Calculated properties

ωB97M-V/SMD//B3LYP-D4 with no outer waters gives [Pt(C₃H₄N₂)(OH)(H₂O)₂]+ in water (square planar, singlet, ligand bound by 1 ring N, protonated at ring N; ligand, in any protonation state: imidazole) a Wiberg bond index (WBI) for Pt–N(ligand ring) of 0.51, a Wiberg index W_Pt–OH of 0.56, a smallest WBI between Pt and a coordinated water molecule of 0.27 and a maximum platinum–water bond order (Wiberg) of 0.28.